Within PBEsol on r2SCAN+rVV10 geometries, a substrate-free HfO2 film 6 cation layers thick, cut parallel to the (001) plane of the monoclinic P21/c crystal (2 H2O(ads) per side per cell, cell area 26 Å²) (remark: not checked against measurements) is found to have a total energy referenced to the bulk monoclinic (P21/c) crystal and isolated H2O molecules at T = 0 K of -38.8 meV per cation.